DFT results

At the r2SCAN+rVV10 on rescaled rev-vdW-DF2 geometries level, subsurface interstitial S under the Rh(100) surface (1.7 S atoms/nm², most stable site 2.15 to 4.3 Å deep) (remark: the same calculation in rev-vdW-DF2 missed its lab check on pure metals) shows an absorption energy (S taken from gaseous H2S minus H2, negative if exothermic) of 1.59 eV and an energy relative to S on the surface of 4.67 eV.

At the RPBE on rescaled rev-vdW-DF2 geometries level, interstitial P in the subsurface of Si-terminated TaSi₂(101̄2) (areal phosphorus concentration 1.0 nm⁻², lowest-energy configuration with the atom in the first 2.15 Å below the surface) (remark: the same calculation in rev-vdW-DF2 missed its lab check on pure metals; a host atom moved far off its site; metastable, as a structure with a displaced host atom lies over 1 eV lower) shows an absorption energy (P taken from gaseous PH3 minus 3/2 H2, negative if exothermic) of 2.93 eV and an energy relative to P on the surface of 4.01 eV.

At the rev-vdW-DF2 level, F absorbed interstitially just beneath the NiSi(010) surface with Ni/Si termination (with b < a < c, F loading of 1.7 atoms/nm², energetically preferred site 2.15 to 4.3 Å deep) (remark: this method missed its lab check on pure metals) shows an absorption energy (F taken from gaseous HF minus ½ H2, negative if exothermic) of 2.80 eV and an energy relative to F on the surface of 4.37 eV.

According to rev-vdW-DF2, subsurface interstitial S under the Si-terminated MnP-type RhSi(011) surface (axes b < a < c, 1.3 S atoms/nm², most stable site up to 2.15 Å deep) (remark: this method missed its lab check on pure metals; metastable, as a structure with a displaced host atom lies over 1 eV lower) has an absorption energy (S taken from gaseous H2S minus H2, negative if exothermic) of 2.63 eV and an energy relative to S on the surface of 3.68 eV.

According to rev-vdW-DF2, subsurface interstitial N under the Sc-terminated ScSi(010) surface (axes c < a < b, 1.7 N atoms/nm², most stable site up to 2.15 Å deep) (remark: this method missed its lab check on pure metals) has an absorption energy (N taken from gaseous NH3 minus 3/2 H2, negative if exothermic) of 0.30 eV.

At the BEEF-vdW on rescaled rev-vdW-DF2 geometries level, subsurface interstitial F under the Si-terminated PtSi(011) surface (axes b < a < c, 1.3 F atoms/nm², most stable site up to 2.37 Å deep) (remark: the same calculation in rev-vdW-DF2 missed its lab check on pure metals) shows an absorption energy (F taken from gaseous HF minus ½ H2, negative if exothermic) of 1.39 eV and an energy relative to F on the surface of 3.21 eV.

At the RPBE on rescaled rev-vdW-DF2 geometries level, subsurface interstitial Si under the Al-terminated Al3Ti(110) surface (1.4 Si atoms/nm², most stable site up to 2.15 Å deep) (remark: the same calculation in rev-vdW-DF2 missed its lab check on pure metals; metastable, as a structure with a displaced host atom lies over 1 eV lower) shows an absorption energy (Si taken from solid Si, negative if exothermic) of 1.42 eV.

At the BEEF-vdW on rescaled rev-vdW-DF2 geometries level, interstitial hydrogen beneath the stepped Ru(101̄5) surface (1.0 × 10¹⁴ H atoms/cm², most stable position in the 2.15–4.3 Å depth range) shows an absorption energy (H taken from gaseous ½ H2, negative if exothermic) of 0.50 eV.

At the rev-vdW-DF2 level, Si-terminated C49-TiSi₂(021) with subsurface interstitial F (axes a < c < b, 1.2 F atoms/nm², most stable site 2.37 to 4.73 Å deep) (remark: this method missed its lab check on pure metals; the real surface would probably be partly covered by its own adatoms; metastable, as a structure with a displaced host atom lies lower) shows an absorption energy (F taken from gaseous HF minus ½ H2, negative if exothermic) of 2.66 eV and an energy relative to F on the surface of 3.95 eV.

At the rev-vdW-DF2 level, H occupying an interstitial site under the Si-terminated (101̄1) surface of hex-MoSi₂ (areal hydrogen concentration 1.4 nm⁻², lowest-energy configuration with the atom in the first 2.15 Å below the surface) (remark: this method missed its lab check on pure metals) shows an absorption energy (H taken from gaseous ½ H2, negative if exothermic) of 0.67 eV and an energy relative to H on the surface of 1.11 eV.

According to RPBE on rescaled rev-vdW-DF2 geometries, interstitial phosphorus beneath the stepped Ir(211) surface (areal phosphorus concentration 1.4 nm⁻², lowest-energy configuration with the atom in the first 2.15 Å below the surface) (remark: the same calculation in rev-vdW-DF2 missed its lab check on pure metals; a host atom moved far off its site; metastable, as a structure with a displaced host atom lies lower) has an absorption energy (P taken from gaseous PH3 minus 3/2 H2, negative if exothermic) of 0.22 eV and an energy relative to P on the surface of 2.47 eV.

At the RPBE on rescaled rev-vdW-DF2 geometries level, interstitial carbon just below the molybdenum (111) surface (1.9 × 10¹⁴ C atoms/cm², most stable position in the 2.15–4.3 Å depth range) (remark: the same calculation in rev-vdW-DF2 missed its lab check on pure metals) shows an absorption energy (C taken from gaseous CH4 minus 2 H2, negative if exothermic) of 2.44 eV and an energy relative to C on the surface of 0.94 eV.

At the RPBE on rescaled rev-vdW-DF2 geometries level, subsurface interstitial N under the Al-terminated γ-TiAl(110) surface (indices of the four-atom cell, 1.5 N atoms/nm², most stable site 2.15 to 5 Å deep) (remark: the same calculation in rev-vdW-DF2 missed its lab check on pure metals) shows an absorption energy (N taken from gaseous NH3 minus 3/2 H2, negative if exothermic) of -0.67 eV and an energy relative to N on the surface of 0.06 eV.

According to r2SCAN+rVV10 on rescaled rev-vdW-DF2 geometries, interstitial hydrogen just below the tungsten (110) surface (1.8 × 10¹⁴ H atoms/cm², most stable position in the 2.15–4.3 Å depth range) has an absorption energy (H taken from gaseous ½ H2, negative if exothermic) of 0.92 eV.

According to r2SCAN+rVV10 on rescaled rev-vdW-DF2 geometries, interstitial silicon just below the niobium (110) surface (1.6 × 10¹⁴ Si atoms/cm², most stable position in the 2.15–4.3 Å depth range) (remark: the same calculation in rev-vdW-DF2 missed its lab check on pure metals; metastable, as a structure with a displaced host atom lies lower) has an absorption energy (Si taken from solid Si, negative if exothermic) of 1.70 eV and an energy relative to Si on the surface of 2.22 eV.

At the rev-vdW-DF2 level, B absorbed interstitially just beneath the CoAl(110) surface with Al/Co termination (areal boron concentration 1.5 nm⁻², lowest-energy configuration with the atom in the first 2.15 Å below the surface) (remark: this method missed its lab check on pure metals; run without spin, though it may be magnetic; a host atom moved far off its site) shows an absorption energy (B taken from gaseous BH3 minus 3/2 H2, negative if exothermic) of -0.51 eV and an energy relative to B on the surface of 0.46 eV.

According to r2SCAN+rVV10 on rescaled rev-vdW-DF2 geometries, subsurface interstitial B under the Si-terminated ZrSi2(021) surface (axes c < a < b, 1.6 B atoms/nm², most stable site 2.58 to 5.16 Å deep) (remark: the same calculation in rev-vdW-DF2 missed its lab check on pure metals; metastable, as a structure with a displaced host atom lies lower) has an absorption energy (B taken from gaseous BH3 minus 3/2 H2, negative if exothermic) of 0.90 eV and an energy relative to B on the surface of 1.65 eV.

At the RPBE on rescaled rev-vdW-DF2 geometries level, interstitial O in the subsurface of Al-terminated Al₃Ta(110) (1.4 × 10¹⁴ O atoms/cm², most stable position in the 2.15–5 Å depth range) (remark: the same calculation in rev-vdW-DF2 missed its lab check on pure metals) shows an absorption energy (O taken from gaseous H2O minus H2, negative if exothermic) of 1.12 eV and an energy relative to O on the surface of 2.33 eV.